Relaxed structures from a DFT study of Ir on Si's site in SiGe (F-43m); an ordered alloy

They can include metastable forms, forms that only their symmetry keeps from distorting, and reference structures, such as a clean host or a free molecule. Many lattices were held, and may come from another functional. Learned potentials proposed many of the starting structures, and made any amorphous part.

A supercell with the defect (108 Ge, 1 Ir and 107 Si atoms, net moment 1 μB), relaxed in HSE06:
216
Lattice="-0.0001 0 -16.6403 16.6402 0 0.0001 0 -16.6402 0" pbc="T T T"
Ge 2.775 -8.319 -16.638
Ge 8.329 -8.33 -16.636
Ge 5.569 -5.569 -16.63
Ge 0.014 -5.538 -16.635
Ge 2.822 -2.82 -16.59
Ge 8.32 -2.775 -16.638
Ge 5.539 -0.013 -16.635
Si 1.397 -15.279 -15.281
Si 6.93 -15.258 -15.255
Si 12.482 -15.254 -15.259
Si 4.16 -12.48 -15.253
Si 9.707 -12.482 -15.255
Si 15.254 -12.482 -15.259
Si 1.387 -9.707 -15.254
Si 6.936 -9.711 -15.252
Si 12.482 -9.707 -15.255
Si 9.711 -6.936 -15.253
Si 15.258 -6.929 -15.255
Si 12.48 -4.161 -15.253
Si 9.707 -1.387 -15.254
Si 15.278 -1.398 -15.28
Si 4.166 -6.94 -15.248
Si 1.402 -4.183 -15.23
Si 6.94 -4.166 -15.248
Si 4.185 -1.402 -15.229
Ge -0.001 -13.883 -13.885
Ge 5.545 -13.869 -13.869
Ge 11.095 -13.869 -13.869
Ge 2.774 -11.095 -13.868
Ge 8.322 -11.097 -13.866
Ge 13.869 -11.095 -13.869
Ge 0.002 -8.319 -13.867
Ge 5.55 -8.328 -13.863
Ge 11.097 -8.322 -13.866
Ge 8.328 -5.551 -13.863
Ge 13.87 -5.545 -13.868
Ge 0.013 -2.779 -13.874
Ge 11.094 -2.774 -13.868
Ge 2.779 -0.013 -13.874
Ge 8.319 -0.002 -13.867
Ge 13.883 0.001 -13.885
Ge 2.783 -5.569 -13.844
Ge 5.569 -2.783 -13.844
Si 4.159 -15.258 -12.484
Si 9.706 -15.254 -12.483
Si 15.257 -15.257 -12.486
Si 1.389 -12.489 -12.491
Si 6.933 -12.483 -12.48
Si 12.48 -12.48 -12.484
Si 4.161 -9.711 -12.477
Si 9.708 -9.708 -12.48
Si 15.254 -9.706 -12.483
Si 1.388 -6.947 -12.467
Si 6.935 -6.935 -12.478
Si 12.483 -6.933 -12.48
Si 4.166 -4.166 -12.473
Si 9.711 -4.161 -12.477
Si 15.258 -4.159 -12.483
Si 1.389 -1.389 -12.482
Si 6.947 -1.388 -12.467
Si 12.489 -1.389 -12.491
Ge 2.774 -13.869 -11.096
Ge 8.32 -13.869 -11.094
Ge 13.867 -13.867 -11.1
Ge 0 -11.096 -11.101
Ge 5.548 -11.097 -11.092
Ge 11.094 -11.095 -11.095
Ge 2.777 -8.33 -11.084
Ge 8.322 -8.322 -11.092
Ge 13.869 -8.32 -11.094
Ge 5.551 -5.551 -11.086
Ge 0.002 -5.547 -11.095
Ge 11.097 -5.548 -11.092
Ge 2.775 -2.775 -11.094
Ge 8.33 -2.777 -11.084
Ge 13.869 -2.774 -11.096
Ge 0.002 -0.002 -11.096
Ge 5.547 -0.002 -11.095
Ge 11.096 0 -11.101
Si 1.386 -15.253 -9.709
Si 6.931 -15.254 -9.707
Si 12.478 -15.252 -9.712
Si 4.158 -12.482 -9.706
Si 9.706 -12.48 -9.708
Si 15.252 -12.478 -9.712
Si 1.385 -9.709 -9.705
Si 6.933 -9.708 -9.706
Si 12.48 -9.706 -9.708
Si 4.161 -6.937 -9.703
Si 9.708 -6.933 -9.706
Si 15.254 -6.931 -9.707
Si 1.387 -4.16 -9.707
Si 6.936 -4.161 -9.703
Si 12.482 -4.158 -9.707
Si 4.16 -1.387 -9.707
Si 9.709 -1.385 -9.705
Si 15.253 -1.386 -9.709
Ge 13.863 -16.638 -8.327
Ge 5.545 -13.869 -8.319
Ge 11.091 -13.867 -8.322
Ge 16.638 -13.863 -8.328
Ge 2.773 -11.091 -8.322
Ge 8.319 -11.095 -8.319
Ge 13.867 -11.091 -8.322
Ge 0 -8.313 -8.317
Ge 5.548 -8.322 -8.317
Ge 11.094 -8.319 -8.319
Ge 2.774 -5.546 -8.319
Ge 8.322 -5.548 -8.316
Ge 13.869 -5.545 -8.319
Ge 0 -2.771 -8.322
Ge 5.546 -2.774 -8.319
Ge 11.091 -2.774 -8.322
Ge 2.771 0 -8.322
Ge 8.313 0 -8.317
Si 4.155 -15.254 -6.932
Si 9.701 -15.252 -6.935
Si 15.246 -15.246 -6.946
Si 1.38 -12.473 -6.941
Si 6.93 -12.48 -6.933
Si 12.477 -12.478 -6.936
Si 4.158 -9.707 -6.931
Si 9.706 -9.706 -6.933
Si 15.252 -9.702 -6.935
Si 1.388 -6.923 -6.924
Si 6.933 -6.933 -6.93
Si 12.48 -6.93 -6.933
Si 4.161 -4.161 -6.934
Si 9.707 -4.158 -6.931
Si 15.254 -4.155 -6.932
Si 1.384 -1.384 -6.934
Si 6.923 -1.389 -6.924
Si 12.472 -1.38 -6.942
Ge 11.086 -16.638 -5.551
Ge 16.629 -16.629 -5.562
Ge 2.77 -13.853 -5.561
Ge 13.863 -13.863 -5.55
Ge 16.638 -11.087 -5.55
Ge 2.773 -2.773 -5.551
Ge 13.852 -2.77 -5.561
Ge 8.313 -13.867 -5.547
Ge 5.545 -11.095 -5.545
Ge 11.091 -11.091 -5.547
Ge 2.774 -8.317 -5.544
Ge 8.32 -8.32 -5.544
Ge 13.867 -8.314 -5.547
Ge -0.001 -5.529 -5.531
Ge 5.545 -5.545 -5.544
Ge 11.094 -5.545 -5.545
Ge 8.317 -2.774 -5.544
Ge 5.529 0.001 -5.531
Si 6.928 -15.257 -4.157
Si 1.365 -15.234 -4.18
Si 12.468 -15.246 -4.167
Si 4.155 -12.482 -4.16
Si 9.701 -12.478 -4.161
Si 15.246 -12.468 -4.167
Si 1.386 -9.705 -4.16
Si 6.931 -9.706 -4.159
Si 12.478 -9.702 -4.161
Si 4.158 -6.929 -4.156
Si 9.706 -6.931 -4.159
Si 15.257 -6.928 -4.157
Si 6.93 -4.159 -4.156
Si 12.482 -4.155 -4.16
Si 9.705 -1.386 -4.16
Si 15.233 -1.365 -4.181
Si 1.397 -4.133 -4.136
Si 4.133 -1.397 -4.136
Ge 13.852 -16.629 -2.784
Ge 5.529 -13.883 -2.774
Ge 11.086 -13.863 -2.775
Ge 16.629 -13.852 -2.785
Ge 2.771 -11.092 -2.773
Ge 8.313 -11.096 -2.773
Ge 13.863 -11.087 -2.775
Ge 0.002 -8.317 -2.772
Ge 5.547 -8.319 -2.771
Ge 11.096 -8.313 -2.773
Ge 2.778 -5.538 -2.76
Ge 8.319 -5.547 -2.771
Ge 13.883 -5.528 -2.774
Ge 5.539 -2.778 -2.76
Ge 11.092 -2.771 -2.773
Ge 0.006 -2.682 -2.768
Ge 2.683 -0.008 -2.766
Ge 8.318 -0.002 -2.772
Si 4.133 -15.278 -1.376
Si 9.705 -15.253 -1.387
Si 15.235 -15.235 -1.408
Si 1.384 -12.48 -1.39
Si 6.923 -12.489 -1.385
Si 12.473 -12.473 -1.393
Si 4.16 -9.707 -1.386
Si 9.709 -9.709 -1.388
Si 15.253 -9.705 -1.387
Si 1.389 -6.931 -1.385
Si 6.946 -6.946 -1.385
Si 12.489 -6.923 -1.385
Si 4.183 -4.182 -1.371
Si 9.707 -4.16 -1.386
Si 15.278 -4.132 -1.377
Si 6.932 -1.389 -1.385
Si 12.48 -1.384 -1.39
Ir 1.442 -1.443 -1.333
Ge 0.009 -0.01 -0.089
Ge 2.773 -13.864 -0.001
Ge 8.317 -13.869 0
Ge 13.853 -13.853 -0.004
Ge 0.001 -11.092 -0.002
Ge 5.545 -11.095 0.001
Ge 11.092 -11.092 0
Ge 13.87 -8.317 0
Ge 11.095 -5.546 0.001
Ge 13.863 -2.773 -0.001
Ge 11.092 -0.001 -0.002
